Calculated properties

Crystal & Space group & System & experiment & Method & Remark & Result \\
\hline
Cs₂Te₅ & Cmcm & substitutional Ba impurity at the Cs site (Ba_Cs) (site 2 of 2), dopant: Ba, 25% & - & r2SCAN & - & calculated ε(lowest unoccupied) − ε(highest occupied) 0.000 eV \\
Al₃O₆Sc & Cm & neutral Al vacancy defect (v_Al) (site 2 of 3), supercell of 30 atoms & - & revPBE & - & total spin magnetic moment of the cell 3 Bohr magnetons; maximum local spin moment 0.599 Bohr magnetons \\
stishovite (silicon dioxide) & - & (110) slab, slab thickness = 14.8 Å & SiO2 (phase not stated): mean surface energy = 0.287 J/m² & PBE+D3(BJ) & - & surface energy per unit area 1.67 J/m^2 \\
AlAs₂In₂P & Cm & - & - & PET-MAD-S 1.6+D3(BJ) (machine-learned potential) & without LO-TO splitting & maximum zone-center phonon frequency (no LO-TO splitting) 411 cm^-1 \\
AgBiK₂Sb₂ & P4̄m2 & substitutional Ge impurity at the Bi site (Ge_Bi), 1 out of 4 & - & PET-OMAD-S (machine-learned potential) & - & energy of substitution -0.23 eV \\
IrO₄V(100) surface & Cmmm & slab thickness = 6.3 Å & - & PET-OMAD-S (machine-learned potential) & - & surface energy per unit area 1.03 J/m^2 \\
SiSn(0001) surface & P6₃/mmc & film thickness: 6.9 Å, termination: H & - & PBEsol & - & ionisation energy 4.67 eV \\
RbWN2F & P4/mmm & - & - & PBE & - & unit-cell parameter a 3.983 Å; unit-cell edge length c 4.397 Å \\
IPZn₂ & P3m1 & - & - & PBEsol & - & atomic volume 25.1 Å³/atom \\
GeN₈Si₅ & Pm & neutral Ge-on-Si antisite defect (Ge_Si) (site 2 of 5), supercell of 42 atoms & - & PBE0@PBE & - & calculated widest DOS gap near the Fermi level EF 6.220 eV; calculated ε(lowest unoccupied) − ε(highest occupied) 6.220 eV \\
GeSi(112̄0) surface & P3m1 & film thickness: 7.9 Å, termination: H & - & RPBE & - & electron affinity (EA) 3.16 eV \\
Mg₂Pb₂SSe₃ & P1 & neutral Se-on-S antisite defect (Se_S) (next to 2 Mg and 4 Pb), 32-atom cell, chemical potentials of the pure elements & - & r2SCAN & - & defect formation enthalpy ΔHf 0.14 eV \\
Ga3AsSb2 & Imm2 & (010) surface, 19.0 Å film & - & r2SCAN & - & electron affinity (EA) 4.18 eV \\
Ge₄Se₃Te & - & sheet & - & PET-MAD-S 1.6 (machine-learned potential) & doubtful: it relaxed to a cell whose proportions differ from the given one's by over 8% & mixing energy relative to isostructural GeSe and GeTe sheets 10.13 meV/atom \\
CdSeTe₂Zn₂ & P3m1 & - & - & PET-MAD-S 1.6 (machine-learned potential) & without LO-TO splitting & maximum zone-center phonon frequency (no LO-TO splitting) 213 cm^-1 \\
CsLuS₂ & R3̄m & - & - & PET-OMAD-S (machine-learned potential) & - & heat of formation -1.72 eV/atom \\